Task: estimate the PBEsol result for Hf2TiN3 (#10).
Answer: V/N 10.8 Å3/atom

Q: What does PBEsol give for TiPdSi2 (#123)?
A: The formation energy per atom is -0.58 eV per atom.

Task: estimate the PBE+U result for BaMn4O8 (#87).
Answer: lattice constant a 9.750 angstrom and cell length c 3.158 angstrom

Task: estimate the PBE result for TaNbO5 (P21/m) (+1.5% biaxial strain in the (001) plane).
Answer: theoretical E_gap 1.73 eV

Q: What does BLYP give for ThPb (#166)?
A: The average band velocity magnitude at E_F is 4.442 10⁵ m/s and the energy per atom referenced to the I41/amd structure is 44.90 meV atom⁻¹.

Q: What does r2SCAN give for ordered Sn0.5Ge0.25Si0.25 (#25) (-0.75% equibiaxial strain in (100))?
A: The V/N is 27.5 Å3/atom.

Q: What does PBEsol give for TiSiO4 (Cmmm)?
A: The electron band mass is 0.82 m₀.

Q: What does r2SCAN give for CuSn3 (Pm-3m)?
A: The density of states within about 0.2 eV of the Fermi energy is 0.424 states/eV per atom.

Q: What does PBE give for Fe2PtNi (#65)?
A: The V/N is 12.8 Å3/atom.

Task: estimate the rev-vdW-DF2 result for GeVCSn (#160).
Answer: V/N 17.9 Å3/atom

Q: What does r2SCAN give for Cd2Al3GaS8 (C2) (+4.5% biaxial strain in the (010) plane, other dimensions held)?
A: The average distance from each atom to its closest neighbor is 2.327 angstrom, the min. Cd–1NN distance is 2.615 angstrom and the longest center-to-vertex distance in the Cd coordination polyhedron is 2.619 angstrom.

Task: estimate the LAK result for W2Re2S7Se (Pm) (remark: doubtful: it includes the strain energy of another functional's geometry).
Answer: formation energy per atom -0.56 eV per atom

Task: estimate the PBEsol result for PtNi3SiGe3 (#6) (-1.6% strain applied along the [001] axis).
Answer: density of states within about 0.2 eV of the Fermi energy 0.295 states/eV per atom, E(ε) − E(0) 1.569 meV atom⁻¹ and uniaxial tensile stress (negative in compression) -2.244 GPa

Q: What does PBE+U give for CdCoO2 (#55)?
A: The magnetic moment is 0.00 μB per atom.

Task: estimate the r2SCAN+rVV10 result for ordered W0.5Mo0.5Co3 (#187).
Answer: density of states within about 0.2 eV of the Fermi energy 0.642 states/eV per atom, spin polarization near the Fermi level 21.39 % and maximum local spin moment 0.801 μB

Q: What does PBE give for Ni2SnBi (#187) (constrained to the Cu2SnBi lattice)?
A: The density of states within about 0.2 eV of the Fermi energy is 0.615 states/eV per atom.